Cs2BiSbN2 (Cm, No. 8) was studied in HSEsol, where its near-Fermi-level density of states (DOS, window half-width ≈ 0.4 eV) equals 0.464 states/eV per atom and its CsBiN–CsSbN mixing energy (C2/m endmembers as reference) equals -0.587 meV/atom. BaYLiAg (I4/mmm, No. 139) was studied in HSE06 hybrid DFT, where its near-Fermi-level density of states (DOS, window half-width ≈ 0.4 eV) equals 0.808 states/eV per atom, its G_Hill equals 13.14 GPa, its isotropic Young's modulus in the Voigt–Reuss–Hill (VRH) scheme equals 33.61 GPa, its max. Γ phonon freq. (computed cell) equals 293.4 cm^-1, its BaYAg2–BaYLi2 mixing energy (P4/mmm endmembers as reference) equals -17.64 meV/atom and its Poisson's ratio (Voigt–Reuss–Hill average) equals 0.279.